Compound, Symmetry, Functional, Result
intermetallic La7Mg, "Fm-3m, no. 225", r2SCAN, unscreened plasma energy of free electrons 2.91 eV; lowest plasmon 9.83 eV; plasmonic quality −ε1/ε2 at 633 nm 0.92; sunlight absorbed by an opaque piece 25 %; daylight through a 10 nm film 20 %; mean interband ε2 from 800 to 2500 nm 71
intermetallic MgZrCuAg, "F-43m, no. 216", r2SCAN, unscreened plasma energy of free electrons 4.24 eV; lowest plasmon 12.81 eV; sunlight absorbed by an opaque piece 44 %; daylight through a 10 nm film 32 %; mean interband ε2 from 800 to 2500 nm 32
palladium platinum telluride (PdPt4Te8), "R-3m, no. 166", r2SCAN+rVV10, unscreened plasma energy of free electrons 3.29 eV; least unscreened plasma energy over polarisations 3.23 eV; lowest plasmon 18.32 eV; plasmonic quality −ε1/ε2 at 633 nm 0.18; sunlight absorbed by an opaque piece 44 %; daylight through a 10 nm film 27 %
intermetallic Ti3MoGa, "Cmcm, no. 63", r2SCAN, unscreened plasma energy of free electrons 2.46 eV; least unscreened plasma energy over polarisations 2.02 eV; lowest plasmon 18.17 eV; sunlight absorbed by an opaque piece 40 %; daylight through a 10 nm film 16 %; width of hyperbolic range 0.00 eV
Fe6Ge2B, "P-62m, no. 189", r2SCAN, unscreened plasma energy of free electrons 3.26 eV; least unscreened plasma energy over polarisations 3.12 eV; lowest plasmon 21.11 eV; plasmonic quality −ε1/ε2 at 633 nm 0.08; sunlight absorbed by an opaque piece 40 %; daylight through a 10 nm film 19 %
intermetallic Sr2Cu4InGa3, "P-4m2, no. 115", r2SCAN, unscreened plasma energy of free electrons 5.20 eV; least unscreened plasma energy over polarisations 3.67 eV; lowest plasmon 12.12 eV; plasmonic quality −ε1/ε2 at 633 nm 0.98; sunlight absorbed by an opaque piece 29 %; daylight through a 10 nm film 33 %
intermetallic ScNiRhIr, "Pmmm, no. 47", r2SCAN, unscreened plasma energy of free electrons 5.70 eV; least unscreened plasma energy over polarisations 5.27 eV; lowest plasmon 11.76 eV; plasmonic quality −ε1/ε2 at 633 nm 0.29; sunlight absorbed by an opaque piece 33 %; daylight through a 10 nm film 20 %
intermetallic Sr2Ag4Ga3Al, "P-4m2, no. 115", r2SCAN, unscreened plasma energy of free electrons 5.17 eV; least unscreened plasma energy over polarisations 3.43 eV; lowest plasmon 10.16 eV; plasmonic quality −ε1/ε2 at 633 nm 1.2; sunlight absorbed by an opaque piece 27 %; daylight through a 10 nm film 35 %
cesium protactinium oxide (CsPa2O6), "Fd-3m, no. 227", r2SCAN, unscreened plasma energy of free electrons 0.94 eV; lowest plasmon 1.25 eV; width of clear window above plasmon 0.00 eV; sunlight absorbed by an opaque piece 84 %; daylight through a 10 nm film 93 %; mean interband ε2 from 800 to 2500 nm 4.2
TiAl28, I-43m, r2SCAN, unscreened plasma energy of free electrons 4.93 eV; lowest plasmon 15.97 eV; plasmonic quality −ε1/ε2 at 633 nm 1.6; sunlight absorbed by an opaque piece 12 %; daylight through a 10 nm film 7 %; mean interband ε2 from 800 to 2500 nm 153
intermetallic Ir4PtGa5, "P4/mmm, no. 123", r2SCAN, unscreened plasma energy of free electrons 5.86 eV; least unscreened plasma energy over polarisations 5.58 eV; lowest plasmon 20.40 eV; plasmonic quality −ε1/ε2 at 633 nm 0.14; sunlight absorbed by an opaque piece 41 %; daylight through a 10 nm film 35 %
intermetallic YAgZnIn, "F-43m, no. 216", r2SCAN, unscreened plasma energy of free electrons 5.68 eV; lowest plasmon 12.49 eV; plasmonic quality −ε1/ε2 at 633 nm 0.38; sunlight absorbed by an opaque piece 40 %; daylight through a 10 nm film 21 %; mean interband ε2 from 800 to 2500 nm 13